the reaction OH* → H* + O* on Ni-terminated δ-Ni2Si(100) (axes b < a < c) precovered with 13.4 Si per nm² (1.05 nm² cell) was studied in optB88-vdW//rev-vdW-DF2 (remark: not checked against measurements; the surface itself rearranges), where its ΔrE for separately adsorbed species equals -0.82 eV.

the elementary step HCN* → CH* + N* on N-covered Ir(111) with 3.9 preadsorbed N atoms per nm² (surface cell area 1.03 nm²) was studied in rev-vdW-DF2 (remark: not checked against measurements), where its ΔrE for separately adsorbed species equals -0.29 eV.

Within r2SCAN+rVV10//rev-vdW-DF2, TaF* → Ta* + F* on Si-terminated TaSi₂(101̄2) with 15.7 Si/nm² preadsorbed (surface cell area 1.53 nm²) (remark: this method puts whole depositions too far uphill; the surface itself rearranges; the layer rearranges into a lower form than its reference; an adsorbed state may be short-lived; the layer has a lower arrangement that the search missed; the layer is metastable) is found to have a ΔrE for separately adsorbed species of 0.58 eV.

the reaction Al(iPr-amd)* → Al* + iPr-amd* on Al/Cu-terminated θ-CuAl2(101) (iPr-amd: N,N'-diisopropylacetamidinate) was studied in rev-vdW-DF2 (remark: this method puts whole depositions too far uphill), where its ΔrE for separately adsorbed species equals 0.13 eV.

Within rev-vdW-DF2, the reaction Ti(CH3)2Cp2* → Ti(CH3)2(Cp)* + (Cp)* on Si/Ti-terminated C54-TiSi2(131) (axes a < b < c) (remark: this method puts whole depositions too far uphill) is found to have a ΔrE for separately adsorbed species of -2.27 eV.

the reaction MoH2Cp2* + O* → MoH2(cyclo[CCHCHCHCH])(Cp)* + OH* on Mo(111) was studied in rev-vdW-DF2 (remark: this method puts whole depositions too far uphill; an adsorbate's ring lies on the surface, and has nearly left its metal), where its ΔrE for separately adsorbed species equals 0.31 eV.

the reaction Cu(dmap)2* + H* → Cu(dmap)* + Hdmap* on Al/Cu-terminated η2-CuAl(001) (axes b < c < a) (Hdmap: 1-dimethylamino-2-propanol, dmap: 1-dimethylamino-2-propoxide) was studied in RPBE//rev-vdW-DF2 (remark: this method puts whole depositions too far uphill), where its ΔrE for separately adsorbed species equals -0.07 eV.

The etch step (*NH)(*O)SiF2 + HF(g) → (*NH)SiF3 + *OH (HF breaking the Si-O back bond, with a neighbouring group of the surface as the proton's relay; once the site has reacted with 1 HF) on amorphous Si₂N₂O surface bearing 1.7 NH₂ groups, 3.4 OH groups and 3.4 NH groups per square nanometer (at the Si initially bonded to F at 1.58 and 1.60 Å, O at 1.62 Å and N at 1.68 Å, breaking its 1.62 Å bond, 1.18 nm² cell) was studied in r2SCAN+rVV10 (remark: not checked against measurements; its edge-sharing tetrahedra may be unusually reactive; one patch of a glass that a learned potential made; one site of one small amorphous model; the surface is metastable, as it has a lower form), where its ΔE_rxn from isolated reactants to product equals -0.16 eV.

the bond scission of adsorbed OCFO that gives CO₂* and F* on copper (111) was studied in RPBE//rev-vdW-DF2 (remark: not checked against measurements), where its ΔrE for separately adsorbed species equals -0.41 eV.

the reaction Al(N(CH3)2)3* + Ni(tmeda)Cl2* → Al(N(CH3)2)3Cl* + Ni(tmeda)Cl* on Al-terminated Ni2Al3(10-11) (tmeda: tetramethylethylenediamine) was studied in r2SCAN+rVV10//rev-vdW-DF2 (remark: this method puts whole depositions too far uphill), where its ΔrE for separately adsorbed species equals -0.35 eV.

the reaction SiH2I2* → SiH2I* + I* on Co/Si-terminated CoSi(100) precovered with 1.9 (EtCp) per nm² (1.56 nm² cell) was studied in optB88-vdW//rev-vdW-DF2 (remark: not checked against measurements; it may split as it lands), where its ΔrE for separately adsorbed species equals -0.71 eV.

Within r2SCAN+rVV10//rev-vdW-DF2, the reaction Zr(CH3O)(MeCp)2* → Zr(MeCp)2* + CH3O* on Al-terminated D023-ZrAl3(110) (remark: this method puts whole depositions too far uphill) is found to have a ΔrE for separately adsorbed species of 0.01 eV.